Crystal	Symmetry	Theory	Remark	Formation energy [eV atom⁻¹]	lab value
monoclinic Ni3CoPt4 intermetallic	#12	DFT-PBEsol	-	-0.09	-
tetragonal VIr4Ge3 (vanadium iridium germanide)	#139	DFT-PBEsol	-	-0.16	-
AsS	Fm-3m	mBEEF	doubtful: it includes the strain energy of another functional's geometry	0.36	AsS (realgar (α), P21/c): formation enthalpy -36.4 kJ/mol (298 K)
Cs4CdBi2Cl12	R-3m	PET-OMAD-S (machine-learned potential)	-	-1.53	-
rhombohedral V3Re3Sb2 (vanadium rhenium antimonide)	#155	rSCAN	doubtful: it includes the strain energy of another functional's geometry	0.06	-
cubic VMo3 intermetallic	#225	DFT (r2SCAN)	-	-0.10	-
hexagonal mercury(II) sulfide	#194	r2SCAN+D3(BJ)	-	-0.03	HgS (P3121): formation enthalpy -58.2 kJ/mol (298 K, red form)
tetragonal TaV5C4 (tantalum vanadium carbide)	#83	DFT (r2SCAN)	-	-0.36	-
CsMgBiBr6	P-31c	DFT (r2SCAN)	-	-1.54	-
tetragonal Ta8Nb2MoW intermetallic	#139	SevenNet-0 (machine-learned potential)	-	-0.11	-
orthorhombic Cs2MgCoAg2S4	#21	hybrid DFT (HSE06)	-	-1.00	-
tetragonal Cs2PbCl2At2	#139	DFT-PBEsol	-	-1.44	-
La2AgSb2O	C2/m	BLYP	doubtful: it includes the strain energy of another functional's geometry	-1.48	-
rhombohedral Cs3TeO3F3	#146	GAM	-	-1.93	-
trigonal NaGaW2O8 (sodium gallium tungsten oxide)	#164	DFT (r2SCAN)	-	-2.23	-
trigonal Ca2ZnO3 (calcium zinc oxide)	#164	SevenNet-l3i5 (machine-learned potential)	-	-2.37	-